- ScTlSe2 (R-3m, no. 166): r²SCAN+rVV10 ρ 6.59 g cm⁻³, E_hull (compound itself excluded from the hull) -45 meV/atom, E_coh per atom 4.45 eV per atom
- Zn2NH2F3 (C2, no. 5): r²SCAN+rVV10 modulus of rigidity (G) 24.2 GPa, Young's modulus 63.1 GPa
- Zr2Rh (Fddd): r2SCAN meta-GGA cell volume per atom 19.8 Å³ per atom
- SnNa6Sb (P-3m1, no. 164): r2SCAN meta-GGA cell volume per atom 30.1 Å³ per atom